Simulation summary

Q: What does r2SCAN give for Cl_As in luzonite Ga3AlAs4 (P-43m) (alloy with ordered site occupancies)?
A: The minimum Cl–Al interatomic distance in charge state +2 is 2.38 angstrom, the off-center distance of the Cl dopant, charge state +2 is 0.14 angstrom, the minimum Cl–Al interatomic distance in charge state 0 is 2.26 angstrom and the off-center distance of the Cl dopant, charge state 0 is 0.96 angstrom.